Computed values

## ZrTiZn<sub>2</sub> (P4/mmm), (102) slab
r²SCAN results
surface energy per unit area: 1.97 J m-2

## PtAsS (P213)
r²SCAN results
heat of formation: -0.45 eV/atom

## BiScS<sub>3</sub> (R3c)
r2SCAN+rVV10 results
crystal density: 4.91 g/cm^3
energy relative to the most stable decomposition products: 41 meV atom⁻¹
cohesive energy: 4.49 eV/atom

## Cu<sub>2</sub>ZnSiTe<sub>2</sub>Se<sub>2</sub> (C2)
a search for surface states (r2SCAN) results
computed band gap narrowing due to unoccupied surface states: 0.00 eV
computed extension of filled surface states into the gap from the valence band edge: 0.00 eV
computed part of the energy gap E<sub>g</sub> taken up by surface states: 0.00 eV